When the reaction [C6H6N]* + MoO2Cl2 → Cl* + [C6H6N]MoO2Cl at a full inhibitor layer of aniline (bound by aniline + OH* → C6H6N* + H2O; 3.9 per nm²), less one molecule per cell, on a-Ta2O5 with an OH site density of 4.7 sites/nm² (10 Pa gas pressure, 1.27 nm² cell) is calculated with transition-state theory on rev-vdW-DF2//r²SCAN+rVV10 (remark: not checked against measurements; one patch of a glass that a learned potential made; the slab has a lower form; with estimated vibrations), the log10 of the rate constant of the reaction from the adsorbed state in s⁻¹ (400 °C) is 7.6.
When an In atom (bonded to 6 O; 2.89 Å from the defect) at interstitial H (charge +1; as a hydroxyl; nearest metals Ga at 2.4 Å, Zn at 2.5 Å, Zn at 2.6 Å, In at 2.9 Å and Zn at 2.9 Å) in amorphous InGaZnO4 generated with a cooling rate of 270 K/ps is calculated with r²SCAN (remark: such values missed their lab check, which had only other elements; a learned potential made the glass; includes a lasting rearrangement of the glass), the quadrupole coupling C_Q of ¹¹⁵In is 247 MHz and the field-gradient asymmetry η is 0.05.
We ran r²SCAN on a Sb_B center in c-BN (net charge +2 e) and found that its distance from Sb to N (the 4 nearest N) is 1.87 Å and its stretching force constant between Sb and N (the 4 nearest N) is 32.7 eV/Å².
When the reaction Ir(CH2CHCH)* → Ir* + CH2CHCH* on Si-terminated IrSi(011) (axes b < a < c) is calculated with harmonic transition-state theory on optB88-vdW//rev-vdW-DF2 (remark: the same calculation in rev-vdW-DF2 missed its lab check on barriers; the surface itself rearranges), the log10 of the forward rate constant in s⁻¹ (200 °C) is 2.6, the log10 of the forward rate constant in s⁻¹ (300 °C) is 4.4, the log10 of the forward rate constant in s⁻¹ (400 °C) is 5.7 and the log10 of the backward rate constant in s⁻¹ (300 °C, per site at unit coverages) is 6.1.
We ran optB88-vdW//rev-vdW-DF2 on the Langmuir–Hinshelwood step MoF2* + H* → MoF* + HF* on the Si-terminated (10-11) plane of hexagonal-phase MoSi2 (remark: the same calculation in rev-vdW-DF2 missed its lab check; the saddle is only one stage's, and another may be higher; DFT didn't follow the whole path) and found that its activation barrier from the separately adsorbed reactants is 1.38 eV.
When an In atom (bonded to 5 O; to 4 O without the defect; 3.47 Å from the defect) at an O vacancy (charge +2; the missing O was bonded to 1 Ga and 2 Zn; nearest metals Zn at 2.4 Å, Ga at 2.5 Å, Zn at 2.7 Å, Zn at 3.0 Å and Zn at 3.4 Å) in amorphous InGaZnO_x (In/Ga/Zn molar ratio 5/1/3) is calculated with r²SCAN (remark: not checked against measurements; a learned potential made the glass; includes a lasting rearrangement of the glass; without the cell's charged background, about 0.2 eV higher per unit of positive charge; with the core hole its sign may differ), the initial-state In 1s binding-energy shift (relative to its element's mean in the defect-free film) is 0.16 eV and the initial-state In 1s binding-energy shift (relative to the same atom without the defect) is -0.16 eV.
We ran GGA-PBEsol on Y2Rh3Ge (yttrium rhodium germanide) in R-3m (remark: not checked against measurements) and found that its product ρλ of resistivity and mean free path (constant mean free path, along a) is 19.8 ×10⁻¹⁶ Ω m², its product ρλ of resistivity and mean free path (constant mean free path, along c) is 7.67 ×10⁻¹⁶ Ω m² and its product ρλ of resistivity and mean free path (constant mean free path, averaged over directions) is 13.0 ×10⁻¹⁶ Ω m².
When HfCl4 adsorbed on a full inhibitor layer of butanethiol (bound by BuSH + OH* → C4H9S* + H2O; 5.7 per nm²) on wurtzite-structure (B4) CoO(0001) with 5.7 bridging OH per nm², standing in for the native oxide of cobalt (10 Pa gas pressure, 1.40 nm² cell) is calculated with transition-state theory on optB88-vdW//r²SCAN+rVV10 (remark: not checked against measurements; this method nearly closes the oxide's gap; with estimated vibrations), the log10 of the equilibrium fractional coverage by the intact molecule, ignoring reactions (250 °C) is -9.3.
We ran LAK on r²SCAN geometries on an O atom (bonded to 2 In and 1 Ga; 3.01 Å from the defect) at an O vacancy (charge +2; the missing O was bonded to 3 In and 1 Ga; nearest metals In at 2.4 Å, In at 2.4 Å, In at 2.7 Å, Ga at 3.0 Å and Ga at 3.5 Å) in amorphous In-Ga oxide (In:Ga = 3:1) (remark: such values missed their lab check; a learned potential made the glass; includes a lasting rearrangement of the glass) and found that its quadrupole coupling C_Q of ¹⁷O is 4.73 MHz.
When the reaction O-H* + GeCl4 → O-GeCl3* + HCl on dehydrated a-SiO2 (1.4 free OH nm⁻², strained and exposed Si) (10 Pa gas pressure, 1.45 nm² cell) is calculated with transition-state theory on optB88-vdW//r²SCAN+rVV10 (remark: not checked against measurements; one patch of a glass that a learned potential made; the slab has a lower form), the Arrhenius activation energy of desorption of the gaseous product (250 °C) is 0.24 eV and the log10 of the rate constant of desorption of the gaseous product in s⁻¹ (250 °C) is 12.1.
We ran r²SCAN-D4//ωB97X-D3(BJ) on the reaction SeOBr(g) + e⁻ → SeBr⁺(g) + O⁻(g) + e⁻ (remark: not checked against measurements) and found that its thermochemical threshold energy at 0 K is 11.65 eV.
We ran r²SCAN+rVV10 on a free-standing ZrO2 slab (parent phase: polar orthorhombic Pca21, orientation: (111), cation layers: 5) (polarization along c, fluorine substituted for oxygen 2:1 on both surfaces, 1 O replaced per surface per 46 Å² cell) (remark: not checked against measurements; it may have no barrier to the lower form; only metastable) and found that its mean bond length of O bound to 3 cations (at the polarization's negative face) is 2.15 Å, its mean Bader charge of O bound to 3 cations (at the polarization's negative face) is -1.32 e, its mean bond length of O bound to 4 cations (at the polarization's negative face) is 2.22 Å and its mean Bader charge of O bound to 4 cations (at the polarization's negative face) is -1.35 e.